DFT (PBEsol) predicts that the (010) surface of SrBiO2Br (P21/m) (10.6 Å film) has an E_vac − E_VBM of 5.20 eV.

HSE06 hybrid DFT gives the (100) surface of AgAlS2 (Pna21) (16.4 Å film) a surface energy of 0.49 J/m^2.

HSE06 hybrid DFT gives a neutral missing Ag atom (v_Ag) (next to 7 Ag, 2 Au and 2 Zn) in Au₃Ag₇Zn (P3, trigonal) (simulation box of 33 atoms) an electronic DOS in a window of about ±0.4 eV centered on the Fermi energy of 0.222 states/eV per atom.

r2SCAN meta-GGA gives substitutional Bi on the Po site (Bi_Po) in La₄PoTe₃ (Pm3̄m, cubic) (1 out of 4) an electronic DOS in a window of about ±0.4 eV centered on the Fermi energy of 0.685 states/eV per atom.

r2SCAN meta-GGA gives substitutional Sn on the Cu site (Sn_Cu) (site 1 of 2) in enargite-type Cu₃PS₄ (1 out of 12) a substitution energy E_sub of 2.30 eV.

r2SCAN meta-GGA predicts that a neutral Pd vacancy in RuPt6Pd (P4/mmm) (32-atom cell, from the pure elements) has an E_f of 0.86 eV.

rev-vdW-DF2 predicts that TaPtSSe₃ (P3m1, trigonal) has an electronic DOS in a window of about ±0.4 eV centered on the Fermi energy of 0.343 states/eV per atom.

DFT (PBEsol) gives La₃RhIn₃Sn₂ (P31m, trigonal) an electronic DOS in a window of about ±0.4 eV centered on the Fermi energy of 0.474 states/eV per atom.